Simulation summary

Calculations on Ga1 Ge2 Nd1 O7 (space group P21/c) with r²SCAN shifted to the HSE06 gap yield a refractive index in the long-wavelength limit of 1.83, a high-frequency dielectric constant of 3.36, an index of refraction at 589 nm of 1.86, an optical anisotropy Δn in the long-wavelength limit of 0.058, a Δn at 589 nm of 0.061 and a Vd of 48.

With r²SCAN, we obtain for Cs1 Mo1 N3 O11 (space group C2) a Vzz(Mo) of 6.18 ×10²¹ V/m², a quadrupole asymmetry parameter for molybdenum of 0.78, an absolute value of eQV_zz/h at the molybdenum nucleus of 3.29 MHz and a highest Mo NQR frequency of 0.902 MHz.

Calculations on Ga12 Pd1 Y2 (space group P4/nbm) with r²SCAN yield a formation energy of -0.42 eV/atom.

Calculations on C17H15BrO3S (space group P-1) with r²SCAN+rVV10 shifted to the HSE06 gap yield a direct absorption onset at α = 1 μm⁻¹ of 4.17 eV, a calculated onset energy in excess of the band gap Eg of 0.03 eV, a direct absorption onset at α = 10 μm⁻¹ of 4.28 eV, an α at 589 nm (direct transitions only) of 0.00 per μm and an ideal PCE at 0.5 μm absorber thickness (direct transitions only) of 0.0 %.